Computed values

Calculations on uncharged 180° DW, SnS-type monolayer GeS (at +4% strain along the armchair axis with the other axis held, started between two rows, two walls per 6 cells) with LDA (remark: not checked against measurements; the wall may be at a saddle, and functionals differ widely) yield a σDW (negative if stripe domains are more stable) of 87.33 meV/Å and a maximum polar displacement between domain walls normalized to the single-domain value of 0.97.
Calculations on uncharged 180° DW, NbOI2-type monolayer TiOCl2 (started between two chains, two walls per 2 cells) with LDA (remark: not checked against measurements; the wall may be at a saddle, and functionals differ widely) yield a σDW (negative if stripe domains are more stable) of 0.29 meV/Å and a maximum polar displacement between domain walls normalized to the single-domain value of 1.
Calculations on an uncharged 180° domain wall in an NbOI2-type monolayer of NbOCl2 (at +4% strain along the metal-oxygen chain axis with the other axis held, started between two pairs of chains, two walls per 2 cells) with LDA (remark: not checked against measurements; the wall may be at a saddle, and functionals differ widely) yield a σDW (negative if stripe domains are more stable) of 0.80 meV/Å and a maximum polar displacement between domain walls normalized to the single-domain value of 1.